AlNaP$_{2}$Se$_{6}$ (C2, monoclinic), 2D sheet, 2 layers by r²SCAN+rVV10 -> cleaving energy 0.25 J m-2
GdPtSi, (110) film, about 7 Å thick by HSE06 hybrid DFT -> magnetic moment per atom 2.44 Bohr magnetons per atom
Zn$_{3}$PtBa (I4mm, tetragonal), point defect V$_{\mathrm{Zn}}^{×}$ (4-fold site), 25-atom cell, from the pure elements by PET-OMAD-S (machine-learned potential) -> formation energy 0.83 eV
Fr2NbSeBr5 (I4mm), neutral Fr vacancy, 36-atom cell, from the pure elements by PET-MAD-S 1.6 (machine-learned potential) -> formation energy 3.96 eV
Cu$_{4}$Pt$_{2}$La$_{3}$, thin (001)-oriented layer, about 8 Å thick ({10-11} on the underlying hexagonal axes) by HSE06 hybrid DFT -> vacuum work function 3.08 eV
Pd$_{4}$RhCa$_{5}$ (P4/mmm, tetragonal), (110)-oriented surface, 9.9 Å film by rev-vdW-DF2 -> vacuum work function 3.31 eV
Ni3AuInBi (P3m1), neutral Ni vacancy (next to 3 Au, 3 Bi, 2 In and 6 Ni), 36-atom cell by r2SCAN meta-GGA -> mean radial displacement of the defect's first coordination shell (positive outward) 0.020 Å, max. displacement of host atoms 0.267 Å
Cu$_{3}$Sr$_{2}$Se$_{2}$O$_{2}$ (I4/mmm, tetragonal), point defect V$_{\mathrm{Se}}^{×}$, 36-atom cell, from the pure elements by MACE-MPA-0 (machine-learned potential) -> formation energy 2.61 eV
ScYLa$_{2}$ (Cm, monoclinic), point defect V$_{\mathrm{La}}^{×}$ (site 2 of 2), 36-atom cell, from the pure elements by HSE06 hybrid DFT (remark: doubtful: it includes the strain energy of another functional's geometry) -> formation energy 1.09 eV
Al$_{5}$Ni$_{2}$Rh$_{2}$Ir (R3m, rhombohedral), (11-20)-oriented surface, 4.2 Å film by r2SCAN meta-GGA -> average nearest-neighbour interatomic distance 2.495 Å, slab thickness between the outermost nuclei 2.243 Å, shortest nearest-neighbor distance 2.462 Å
InRuZr$_{6}$ (R-3, rhombohedral), (10-10)-oriented surface, 11.7 Å film by r2SCAN meta-GGA -> surface energy γ 1.83 J m-2
Co$_{6}$Fe$_{5}$Si (Immm, orthorhombic), (001)-oriented surface, 5.9 Å film by HSE12s -> calculated band gap 0.00 eV
W$_{5}$V$_{8}$ (R-3m, rhombohedral) by r²SCAN+SOC -> DOS near E$_{F}$ (about ±0.4 eV) 0.829 states/eV per atom
RuPt2 (I4/mmm), (001) surface, 11.7 Å film by PET-OMAD-S (machine-learned potential) -> surface energy γ 1.76 J m-2
TiCeGe (P4/nmm, tetragonal) by DFT-LDA -> magnetic moment per atom 0.00 Bohr magnetons per atom
TlSr (Pm-3m, cubic) by r2SCAN meta-GGA -> lattice parameter along the a axis 4.068 Å, ρ$_{calc}$ 7.204 g/cm^3, average nearest-neighbour interatomic distance 3.523 Å, shortest nearest-neighbor distance 3.523 Å; vs observed: a = 4.032 Å (CsCl type (B2), X-ray diffraction)
Al$_{2}$PtBa$_{2}$ (R-3m, rhombohedral) by HLE17 -> DOS near E$_{F}$ (about ±0.2 eV) 1.143 states/eV per atom
MgLa2GeO6 (R-3), K substituting for La, 1 in 6 by rev-vdW-DF2 -> calculated widest band gap in the vicinity of the Fermi level 4.115 eV, calculated HOMO-LUMO energy gap ΔE$_{HL}$ 0.000 eV
CoMn (Pmma, orthorhombic), (100)-oriented surface, 5.8 Å film by DFT (PBEsol) (remark: doubtful) -> DOS near E$_{F}$ (about ±0.2 eV) 1.327 states/eV per atom, spin polarization near the Fermi level 12.10 %, largest atomic spin magnetic moment 1.918 μB
CaV2O6 (C2/m), Ti substituting for V, 1 in 6 by GAM (remark: doubtful: it includes the strain energy of another functional's geometry) -> ΔE$_{sub}$ 0.54 eV
Zr3Fe2Ir (P4/mmm) by PET-OMat-S (machine-learned potential) -> shear modulus (VRH average) 52.28 GPa, aggregate Young's modulus Y (VRH) 141.0 GPa, second-order elastic constant C$_{11}$ 223.3 GPa, second-order elastic constant C$_{12}$ 119.5 GPa, second-order elastic constant C$_{13}$ 116.6 GPa, second-order elastic constant C$_{33}$ 241.4 GPa
Rh$_{5}$Ba$_{2}$Ge$_{4}$ (Fmmm, orthorhombic), point defect V$_{\mathrm{Rh}}^{×}$ (site 1 of 3), 33-atom cell by r2SCAN meta-GGA -> mean radial displacement of the defect's first coordination shell (positive outward) -0.077 Å, max. displacement of host atoms 0.333 Å
SnSb$_{3}$ (R-3m, rhombohedral), point defect Pb$_{\mathrm{Sb}}$, 1 in 24 by BEEF-vdW (remark: doubtful: it includes the strain energy of another functional's geometry) -> ΔE$_{sub}$ 0.46 eV
Rb2Cu2ZrS4 (C2/m), (010) surface, 7.6 Å film by r²SCAN+rVV10 -> E$_{vac}$ − E$_{CBM}$ 2.55 eV
BiPtSe (P2$_{1}$3, cubic) by r2SCAN meta-GGA -> formation energy from the elements -0.39 eV per atom
Ga$_{2}$In$_{2}$Te$_{5}$S (Cm, monoclinic) by rev-vdW-DF2 -> strong-absorption onset (α = 10 μm⁻¹) 1.317 eV, reflectance R at λ = 589 nm 40.73 %, optical constant n at 589 nm 3.852, absorption index k at 589 nm 1.566, optical constant n at 193 nm 1.188, absorption index k at 193 nm 2.231
Al$_{12}$W (Im-3, cubic), point defect Rh$_{\mathrm{W}}$, 1 in 4 by HSE06 hybrid DFT (remark: doubtful) -> DOS near E$_{F}$ (about ±0.4 eV) 0.240 states/eV per atom
Cu2ZnSnS4 (I-42m), Re substituting for Sn, 1 in 5 by DFT (PBEsol) -> ΔE$_{sub}$ 1.91 eV
AgReF$_{6}$ (R-3, rhombohedral), point defect Tc$_{\mathrm{Re}}$, 1 in 4 by DFT (PBEsol) (remark: doubtful: two programs disagree under PBEsol) -> DOS near E$_{F}$ (about ±0.4 eV) 0.493 states/eV per atom, spin polarization near the Fermi level 99.54 %, net magnetic moment of the simulation cell (spin only) 8 μB, largest atomic spin magnetic moment 1.598 μB
Fe$_{8}$Si (I4/mmm, tetragonal), (101)-oriented surface, 9.3 Å film by HSE06 hybrid DFT (remark: doubtful: it includes the strain energy of another functional's geometry) -> surface energy γ -0.13 J m-2
Al$_{2}$InBAs$_{4}$ (R3m, rhombohedral), point defect As$_{\mathrm{Al}}^{×}$ (site 2 of 2), 32-atom cell by HSE06 hybrid DFT (remark: doubtful) -> net magnetic moment of the simulation cell (spin only) 0.500 μB, largest atomic spin magnetic moment 0.041 μB
Ga5AlAsSb5 (P3m1), neutral Ga vacancy (site 2 of 5), 36-atom cell by DFT-LDA (remark: doubtful) -> net magnetic moment of the simulation cell (spin only) 0.286 μB, largest atomic spin magnetic moment 0.025 μB